DFT results

Mn in the Σ = 5 (310) symmetric tilt boundary of fcc Ir, tilt axis [001], substituting for Ir, 1.07 solute atoms per nm² by r2SCAN meta-GGA -> minimum Mn-Ir internuclear distance 2.73 angstrom, Mn solute Bader net charge 1.07 e, grain boundary expansion relative to the clean boundary, measured along the boundary normal 0.00 angstrom, magnetic moment of the Mn impurity 3.95 μ_B